Computed values

Crystal	Symmetry	System	Method	Ionisation energy [eV]
(11-20)-oriented MgO2Zn surface	P3m1	4.9 Å thick film	r2SCAN	5.86